antifluorite Li2Se by DFT (r2SCAN) -> enthalpy of formation -1.43 eV per atom; vs experimental value: formation enthalpy = -434.1 kJ/mol (298.15 K)
NiScAlS4 (P2/c) by HSE06+D3 -> calculated minimum direct band gap 2.24 eV, density ρ 3.58 g/cm3
AgCo(SeO3)2 (P21/c) by r2SCAN+U -> shear modulus of elasticity 35 GPa, Young's modulus 92 GPa
CrSi4O11 (P1) by r2SCAN+U+rVV10 -> magnetization M 0.00 μB per atom
Ba2Ag2WTe5 (P-1) by DFT (r2SCAN) -> density ρ 6.77 g/cm3, formation energy ΔEcp relative to the most competing phases 54 meV/atom, E_coh per atom 3.78 eV per atom, density of states at the Fermi level 0.08 per eV per atom
SrF2 (P-62m), (21-30) surface by DFT (r2SCAN) -> surface energy per unit area 0.74 J m⁻²; vs experimental value: SrF2 (fluorite, Fm-3m): surface energy = 0.42 J/m² (controlled cleavage)
B2O3 (P32) by r2SCANh -> magnetization M 0.00 μB per atom
BaFeTe3 (Aea2) by DFT (r2SCAN) -> calculated minimum direct band gap 0.68 eV